DFT results

formula  symmetry  case  theory  remark  surface energy [J/m²]
orthorhombic copper(I) orthovanadate  No. 31  (120) face  r2SCAN  perhaps lowered by a distortion  0.37
orthorhombic MnCaB4  No. 55  (121) face  r2SCAN  -  2.20
AlGe2Si2As  P3m1  (11-21) surface  r2SCAN  may be polar  1.22
tetragonal TiCaN2  No. 122  (110) face  r2SCAN  -  1.58
tetragonal Sn4As3Se  No. 139  (001) face  PBEsol  -  0.39
cubic Tc3ThC  No. 221  (111) face  r²SCAN+rVV10  -  2.42
tetragonal GaGe2  No. 141  (101) face  r2SCAN  -  0.74
SrHf3S6  C2/m  (131) surface  r²SCAN+rVV10  -  0.63